[CCSD(T)//ωB97X-D3(BJ)] electron-impact fragmentation of C2F3 gas into the cation C2F2⁺ and the atomic anion F⁻, parent molecule: trifluorovinyl radical (remark: not checked against measurements): thermochemical threshold energy at 0 K = 10.90 eV
[ωB97M-V//ωB97X-D3(BJ)] the gas-phase ion-pair formation e⁻ + (CF3)2CO → CF3CO⁺ + CF3⁻ + e⁻, parent molecule: hexafluoroacetone (remark: not checked against measurements): thermochemical threshold energy at 0 K = 10.25 eV
[PBE0-D3(BJ)//ωB97X-D3(BJ)] gas-phase dissociative electron attachment e⁻ + Zr(OEt)2 → Zr(OEt)⁻ + OEt (remark: not checked against measurements; a ground state's spin is unsure; a structure keeps a stray imaginary mode): thermochemical threshold energy at 0 K = 4.33 eV
[B2GP-PLYP-D3(BJ)//ωB97X-D3(BJ)] gas-phase ion-pair formation e⁻ + Se(NMe2)(OH) → Se(NMe2)⁺ + OH⁻ + e⁻ (remark: not checked against measurements): thermochemical threshold energy at 0 K = 8.42 eV